Simulation summary

a-In–Ga–Zn–O with cation ratio In:Ga:Zn = 2:3:1, O atom (bonded to 1 In, 1 Ga and 1 Zn; 3.77 Å from the defect) at an O vacancy (charge 0; the missing O was bonded to 2 In and 1 Ga; nearest metals In at 2.2 Å, In at 2.3 Å, Ga at 2.9 Å, In at 3.0 Å and Zn at 3.4 Å) | r2SCAN (remark: such values missed their lab check; a learned potential made the glass; it may ionize in a larger cell) | C_Q(¹⁷O) 6.19 MHz | EFG asymmetry parameter η 0.48
gas-phase reaction Zr(NMe2)3(OPh) → Zr(NMe2)3 + OPh | PBE0-D3(BJ) (remark: not checked against measurements) | BDE_298 410.3 kJ/mol | entropy change of the reaction at 298 K and 1 bar 165 J/(mol K)
amorphous Ga-Zn-O with Ga:Zn = 1:2, O atom (bonded to 1 Ga and 2 Zn; to 1 Ga and 3 Zn without the defect; 2.79 Å from the defect) at an O vacancy holding one H (charge -1; as H on metal; the missing O was bonded to 4 Zn; nearest metals Zn at 1.6 Å, Zn at 1.8 Å, Zn at 1.9 Å, Zn at 2.1 Å and Zn at 2.9 Å) | LAK on r2SCAN geometries (remark: such values missed their lab check; a learned potential made the glass; it may ionize in a larger cell; metals trap two of the electrons, and in HSE06 such forms are almost never as stable as charge +1) | C_Q(¹⁷O) 4.00 MHz
β-Si$_{3}$N$_{4}$(0001) functionalized with NH$_{2}$ at 6.0/nm² and NH at 6.0/nm², band of the antisymmetric Si-N stretch of NH bonded to two Si (mixed with the rock of NH2 bonded to Si; one mode per cell) at the reacting site after the step N-H* + Hf(NEtMe)4 → N-Hf(NEtMe)3* + HNEtMe, simulation cell of 1.5 nm² | r2SCAN+rVV10 (remark: such values missed their lab check in r2SCAN+rVV10; the product may have lower forms) | harmonic wavenumber 930 cm-1
NaCl-type AlN with 16.7% Zn and 16.7% Hf substitution on the cation sublattice, zero external stress, random alloy modelled by one Al$_{32}$Zn$_{8}$Hf$_{8}$N$_{48}$ SQS | r2SCAN (remark: not checked against measurements) | lattice parameter a 4.205 angstrom
4H-silicon carbide (P6$_{3}$mc), B substituting for Si paired with H in an interstitial position, 4H polytype, charge -1, spin 1/2, on the hexagonal site of Si, about C3v symmetry, nucleus: Si with 4 C at 1.87 to 1.91 Å, 2.55 Å from the atom with the most spin, mean of 3 alike | HSE06 | Voronoi spin population of the atom 0.050 electrons | s-orbital spin population in the atom's PAW sphere 0.003 electrons | PAW-sphere p spin population of the atom 0.004 electrons | d-orbital spin population in the atom's PAW sphere 0.013 electrons
adatom of rhodium on the (210)-oriented surface of CsCl-type RhAl terminated by aluminum atoms, lowest-energy termination, no surface reconstruction | PBEsol (remark: the same calculation in r2SCAN missed its lab check on pure metals' adatoms) | diffusion barrier E$_{m}$ along [001] 1.48 eV | diffusion activation energy Q = E$_{f}$ + E$_{m}$ along [001], stoichiometric crystal at 300 °C 2.16 eV
amorphous In-Zn-O with In:Zn = 1:2, Zn atom (neighbours O at 1.90, 1.91 and 1.92 Å; nearest metal Zn at 2.92 Å), defect-free, melt-quenched sample 2 | r2SCAN ΔSCF (remark: not checked against measurements; a learned potential made the glass) | ΔBE(Zn 2p) relative to the Zn mean in the defect-free film 0.66 eV
Al(N(CH$_{3}$)$_{2}$)Cl* → AlCl* + N(CH$_{3}$)$_{2}$* on the Al-terminated Al$_{3}$Ti(110) surface | optB88-vdW//rev-vdW-DF2 (remark: the same calculation in rev-vdW-DF2 missed its lab check) | barrier height from the adsorbed reactant to the transition state 0.98 eV
SiH2(NEt2)2 adsorbed on bare Ir(111), coverage 0.63 per nm², reacted: split into SiC8H20N2 (on Ir) and 2 × H (on Ir), 2 Si-H bonds opened | rev-vdW-DF2 (remark: the same calculation in r2SCAN+rVV10 missed its lab check; other products may be lower) | reactive chemisorption energy, gas-phase reference (negative = exothermic) -3.95 eV
gas-phase reaction Zn(iPrCp)2 → Zn(iPrCp) + iPrCp | a collision-limit estimate on r2SCAN-D4//PBE0-D3(BJ) (remark: not checked against measurements) | log10 k$_{∞}$ (s⁻¹), upper bound, 200 °C -4.3 | log10 k$_{∞}$ (s⁻¹), upper bound, 300 °C 0.2 | log10 k$_{∞}$ (s⁻¹), upper bound, 400 °C 3.5
wet-etch step in which aqueous F⁻ breaks the Ge-Sn bond of the GeSn cluster model Ge(OH)$_{3}$-SnH$_{3}$, with 3 extra explicit water molecules and 1 M etchant, via an associative route | LC-ωPBE-D3(BJ)/SMD//B3LYP-D4 (remark: this method missed its lab check) | Gibbs energy change ΔG for forming the prereaction complex from the separated reactants at 25 °C 34.4 kJ/mol | ΔG$_{TS1}$ relative to the sum of the isolated reactants (Ge–F bond making, T = 25 °C) 51.9 kJ/mol | relative Gibbs energy of intermediate 1 (adduct, 25 °C, separated reactants = 0) 47.4 kJ/mol | Gibbs energy of the Ge–Sn cleavage transition state (TS2) at 25 °C measured from the reactants at infinite separation 116.0 kJ/mol | Gibbs free energy change at 25 °C from the separated reactants to the second intermediate, with the bond broken and a new group bonded to the central atom 111.9 kJ/mol | Gibbs free energy of TS3 (Ge-O bond formation) relative to the separated reactants at 25 °C 119.6 kJ/mol
gaseous SeOF4, name: tetrafluorooxoselenium | ωB97X-D3(BJ) | selenium–oxygen distance 1.571 angstrom | shortest Se–F bond length (central atom to ligand) 1.689 angstrom | max. central atom-ligand distance d(Se-F) 1.719 angstrom | smallest angle between two Se–F bonds at the same Se atom 85 deg | θ$_{max}$(F–Se–F) 162 deg | smallest F–Se–O bond angle 99 deg
C$_{2}$H$_{2}$ adsorbed on hydroxylated α-cristobalite SiO$_{2}$(101) with 4.9 single Si–OH groups per nm², molecular adsorption, coverage 0.61 nm⁻² | r2SCAN+rVV10 (remark: at best metastable, as a reacted form is lower in r2SCAN+rVV10) | vacuum level shift ΔE$_{vac}$ due to adsorption -0.25 eV
perovskite-type SrTiO$_{3}$/BaTiO$_{3}$ superlattice with (001) interfaces, 1 and 1 cation planes in turn, stress-free, space group Cm, pseudocubic axes a ≤ b | r2SCAN+rVV10 (remark: not checked against measurements; the cell is polar, so this may be a frozen ferroelectric's response; omits the quantum motion that keeps real SrTiO3 non-polar) | P$_{ion}$ (formal charges) 18.1 μC/cm2
clean Ge(100)-p(2×2) with asymmetric dimers, etch step XeF2(g) → 2 F (each on 1 Ge) + Xe (near the surface, with no covalent bond to it) (XeF2 breaking its Xe-F bond), in-plane cell area of 1.28 nm² | HSE06-D3(BJ)//r2SCAN+rVV10 (remark: its k-points omit Γ, so the gap may be too wide) | calculated energy gap E$_{g}$ of the thin slab with its surface states prior to the reaction 0.75 eV | E$_{HOMO}$ − E$_{vac}$ of the slab before reaction -5.09 eV | slab conduction band minimum (CBM) including surface states, relative to vacuum, before reaction -4.34 eV | calculated bandgap of the thin slab with surface states in the adsorbed-product configuration 0.78 eV
(10$\bar{1}$4) facet of NiCl$_{2}$, reaction Ni(hfac)* + Cl* → Ni vacancy + NiCl(hfac)(g) at a top Ni atom (originally bonded to 5 Cl), cell area 1.44 nm² | ωB97M-V//r2SCAN+rVV10 (remark: not checked against measurements) | desorption energy of the etching product 2.88 eV
Pca2₁ HfO$_{2}$, (111) film, 0% biaxial strain, single domain, axis 1 = long axis, axis 3 ∥ P (fluorite reference) | r2SCAN+rVV10 | clamped-ion piezoelectric coefficient e33 0.62 C/m2 | internal-relaxation part of the piezoelectric stress coefficient e33 -2.02 C/m2 | clamped-ion elastic stiffness C33 455 GPa
Nb(110) with 3.3 F per nm² on its terrace, etch step *NbF + *F → NbF2(g) (the Nb is an adatom, and takes F from the terrace), 1.23 nm² cell | RPBE//r2SCAN+rVV10 (remark: not checked against measurements; the open-shell product is less sure) | ΔE$_{r}$ for forming the separated products 2.96 eV | ΔE$_{des}$ of the gaseous product 2.50 eV | desorption energy of the gaseous product from its lowest adsorbed form found 3.39 eV
Ca-doped antipolar orthorhombic Pbca Hf$_{0.5}$Zr$_{0.5}$O$_{2}$ with 3.12% Ca on the cation sites and 1.56% charge-compensating O vacancies on the O sites, lattice-matched to the polar phase's (001) plane under -3% biaxial strain, own minimum-energy orientation, cation disorder from a single Zr$_{16}$Hf$_{15}$CaO$_{63}$ SQS | r2SCAN+rVV10 (remark: not checked against measurements) | pseudocubic lattice parameter, shortest axis 4.894 angstrom | intermediate pseudocubic lattice parameter 5.095 angstrom | longest edge of the pseudocubic cell 5.295 angstrom
gaseous CoClBr2, name: dibromochlorocobalt | binary-encounter-Bethe (BEB) theory on Hartree-Fock orbitals with an ωB97M-V threshold (remark: not checked against measurements; Hartree-Fock's electronic state may differ from DFT's) | total electron impact ionisation cross-section at 12 eV 0.126 Å² | total electron impact ionisation cross-section at 15 eV 1.78 Å² | total electron impact ionisation cross-section at 20 eV 5.11 Å² | total electron impact ionisation cross-section at 30 eV 9.15 Å² | total electron impact ionisation cross-section at 50 eV 12.3 Å² | total electron impact ionisation cross-section at 70 eV 12.8 Å²
clean Ge(001)-2×1, reaction P (adatom) + Ge (top layer) → P (top layer) + Ge (adatom) (an adatom's exchange into the top layer), 2.56 nm² cell | transition-state theory on rev-vdW-DF2//r2SCAN+rVV10 (remark: not checked against measurements) | log10 of the rate coefficient for crossing the barrier, in s⁻¹, at 300 °C 8.7 | log10 of the rate coefficient for crossing the barrier, in s⁻¹, at 400 °C 9.3 | log10 of the rate coefficient for crossing the barrier, in s⁻¹, at 500 °C 9.7
Ti$_{6}$Si$_{2}$B (P$\bar{6}$2m), r2SCAN-relaxed structure | LAK + Boltzmann transport with a constant mean free path (remark: the same calculation in r2SCAN missed its lab check; so anisotropic that a polycrystal's value can lie far from the mean) | apparent carrier concentration from the magnitude of the mean Hall coefficient at 295 K 1.56 ×10²² cm⁻³ | Hall mobility μ$_{H}$ at 295 K per nanometer of mean free path 2.29 cm² V⁻¹ s⁻¹
(Ge, Ti)-codoped t-ZrO$_{2}$ (P42/nmc) with dopants on 3.12% and 3.12% of cation sites, respectively, zero external stress, random alloy modelled by one Zr$_{30}$GeTiO$_{64}$ SQS | r2SCAN+rVV10 (remark: the cell is held, and may deform if free) | mean Born dynamical charge of Ge 3.91 e | mean Born dynamical charge of Zr 5.44 e | mean Born dynamical charge of Ti 5.14 e | mean Born dynamical charge of O -2.69 e